| formula | case | functional | remark | segregation energy from the same sort of site in bulk RuAl (negative if bound) at the most stable site [eV] |
|---|---|---|---|---|
| Mn substituting for Al at the Σ9 (221)[1-10] symmetric tilt grain boundary in CsCl-type RuAl | 1.25 solute atoms per nm² | r2SCAN | not checked against measurements; the solute's site lies off the boundary plane | -0.03 |